DFT results

DFT-r2SCAN gives the Co-Pt compound Co7Pt (Fmm2, no. 42) a largest atomic moment of 1.99 μB, a magnetisation of 1.69 T, a size of the spin polarisation at Fermi level of 66 % and a lead of parallel spins over the best other order of 130 meV per magnetic atom.